First-principles data

compound  symmetry  case  method  remark  result
zinc-blende SiGe  F-43m  interstitial Co, an ordered alloy, charge +1, spin 1, about Td symmetry, nucleus: Co with 4 Si at 2.45 to 2.46 Å and 6 Ge at 2.80 to 2.81 Å, part of the defect and with the most spin  HSE06  not checked against measurements  quadrupole coupling eQVzz/h of ⁵⁹Co 0.00 MHz
Ge  -  Co at a substitutional site (Co_Ge), at the measured lattice, charge -2, spin 3/2, about Td symmetry, nucleus: Co with 4 Ge at 2.35 to 2.36 Å, part of the defect and with the most spin  PBEsol on HSE06 geometries  not checked against measurements  quadrupole coupling eQVzz/h of ⁵⁹Co 0.00 MHz
alpha-Al2O3  R-3c  Co on Al's site, charge -1, spin 3/2, about C3 symmetry, nucleus: Co with 6 O at 1.97 to 2.14 Å, part of the defect and with the most spin  HSE06  not checked against measurements  quadrupole coupling eQVzz/h of ⁵⁹Co 120 MHz; field-gradient asymmetry η 0.00
InGaZnO4  P2/m, no. 10  Co dopant on a Ga site (Co_Ga), Ga and Zn ordered in rows, charge -1, spin 3/2, about Cs symmetry, nucleus: Co with 5 O at 2.00 to 2.26 Å, part of the defect and with the most spin  HSE06  not checked against measurements  quadrupole coupling eQVzz/h of ⁵⁹Co -59.1 MHz; field-gradient asymmetry η 0.16
ordered Hf0.5Zr0.5O2  Pc, no. 7  Co dopant on a Hf site (Co_Hf), polar orthorhombic phase, Hf and Zr in alternate (001) planes, charge -3, spin 1, about C1 symmetry, nucleus: Co with 3 O at 2.02 to 2.09 Å, part of the defect and with the most spin  PBEsol on HSE06 geometries  not checked against measurements  quadrupole coupling eQVzz/h of ⁵⁹Co 41.4 MHz